Compound & Symmetry & Functional & Result \\
\hline
SrAuSi & I-4m2 & HSE06 hybrid DFT & calculated band-gap energy 0.00 eV \\
BaMgO2 & P4/nmm & B3PW91 & V/N 15.1 Å^3/atom \\
Pb3 S4 Sn1 & R-3m & HSE06 hybrid DFT & calculated band-gap energy 0.53 eV \\
Cd1 Ga2 Ti1 & P4/mmm & DFT (PBEsol) & elastic-constant Debye temperature TD 350.7 K \\